| formula | space group | case | expt. | functional | remark | result |
|---|---|---|---|---|---|---|
| NiW | P4/mmm | (110) surface plane, 5.6 Å film | - | PBEsol | - | vacuum work function 4.46 eV |
| C | Fd-3m | - | longitudinal speed of sound = 18240 m/s (diamond), transverse speed of sound = 12.8 km/s (diamond), Debye temperature = 2240 K (diamond) | PET-OMat-S (machine-learned potential) | - | polycrystalline P-wave velocity 17.59 km s⁻¹; polycrystalline shear wave velocity 11.88 km s⁻¹; Debye temperature derived from elastic moduli 2160 K |
| Zr2HfN3 | P-3m1 | N_i^0 center, 24-atom cell, from the pure elements | - | PBEsol | - | E_form 2.94 eV |
| ilmenite-type KSbO3 | - | (10-11) surface plane, 4.5 Å film | - | PBEsol+D3 | - | electron affinity χ 2.70 eV |
| InAlScYN4 | Pmm2 | - | - | HSE06 | - | calculated VBM–CBM gap 2.55 eV |
| hexagonal diamond Si | P63/mmc | (11-20) surface, 9.6 Å film, hydrogen-capped | - | HSE06@PBE | - | ionization potential (IP) 5.12 eV |
| ordered K0.5Na0.5I | R-3m | - | - | r2SCAN | doubtful: it includes the strain energy of another functional's geometry | ΔEf -1.70 eV atom⁻¹ |
| AlTaTiC | P-3m1 | (10-10) surface plane, 8.0 Å film | - | PBE | - | mean NN distance 2.273 Å; film thickness (nucleus to nucleus) 7.024 Å; shortest interatomic contact 2.054 Å |
| ordered W0.5Mo0.5S2 | P-6m2 | Sb_W center, 1 in 4 | - | r2SCAN+D3(BJ) | - | lattice parameter a 3.252 Å; cell parameter along the c axis 12.20 Å; average bond length at the dopant site (6 nearest neighbors) 2.523 Å; change in cell volume per atom 4.029 % |
| In3PAs2 | P3m1 | V_In^0 center (next to 3 As and 1 P), 24-atom cell, from the pure elements | - | PBE | doubtful: it includes the strain energy of another functional's geometry | E_form 2.71 eV |
| CuSnO2 | P4mm | atomically thin sheet, 2 layers | - | LDA | doubtful | vacuum work function 5.20 eV |
| Li2InGa2As | P3m1 | Ge substituting for Ga (next to 1 As, 3 In and 3 Li), 1 in 12 | - | PET-MAD-S 1.6 (machine-learned potential) | - | substitution energy E_sub 0.35 eV |
| MnP-type PtSi | - | (001) surface plane, 9.0 Å film | - | LDA | - | mean density of states in a window of roughly ±0.2 eV centred on EF 0.412 states/eV per atom |
| WSSe | P-3m1 | - | - | PBE+D3(BJ) | - | mean atomic volume 18.6 Å3/atom |
| hcp Cu | P63/mmc | Zn substituting for Cu, under -1.2% of biaxial strain in the (0001) plane, 4.17% Zn | - | optB88-vdW | - | mean density of states in a window of roughly ±0.4 eV centred on EF 0.331 states/eV per atom |
| ordered Ba3Si0.5Ge0.5O5 | I-42m | - | - | PBEsol | - | mean atomic volume 16.9 Å3/atom |
| GeTiO4 | Cmmm | (100) surface, 9.6 Å film | - | LDA | doubtful: it includes the strain energy of another functional's geometry | E_surf 0.96 J m-2 |
| Ga6PAs5 | Cm | - | - | SevenNet-l3i5 (machine-learned potential) | - | mean atomic volume 23.2 Å3/atom |
| wurtzite CdO | - | (11-20) surface plane, 5.5 Å film | CdO (Fm-3m): mean surface energy = 0.5 J/m² (rough surface enthalpy from heat of dissolution of powder, heat of solution calorimetry) | MACE-MPA-0 (machine-learned potential) | - | E_surf 0.75 J m-2 |
| HfCl4 | P-1 | - | - | LDA | - | calculated widest gap in the density of states around EF 3.717 eV; calculated HOMO-LUMO gap 3.717 eV |
| Al4AsPSb2 | Pm | - | - | PBE+D4 | - | mean atomic volume 25.1 Å3/atom |
| Nb2CuKO6 | R32 | V_Cu^0 center, 40-atom cell, from the pure elements | - | MACE-MPA-0 (machine-learned potential) | - | E_form -1.20 eV |
| PtNi2 | P-3m1 | (10-11) surface, 8.5 Å film | - | PBEsol | - | net magnetic moment μ 0.56 Bohr magnetons per atom |
| ordered Ge0.375Si0.625 | R3m | As_Si center (site 1 of 5), 1 in 20 | - | PBEsol | - | lattice parameter a 3.918 Å; average bond length at the dopant site (4 nearest neighbors) 2.452 Å; change in cell volume per atom 0.196 % |